First-principles data

RPBE predicts that palladium diffusion along the CSL heterointerface of Rh(111) and Al-terminated α-phase Al2O3(0001) (near-coincidence 3:1 cell, rotated through 30°, Al2O3 layer under -2.2% and -2.2% in-plane strain) (remark: the same calculation in r2SCAN missed its lab check; an idealized interface; the cell's two interfaces act on each other across the thin layer) has a migration barrier of the pair of substitutional Pd and a vacancy on Rh sites (along [-101]) of 1.53 eV and a migration barrier of the pair of substitutional Pd and a vacancy on Rh sites (along [1-21]) of 1.53 eV.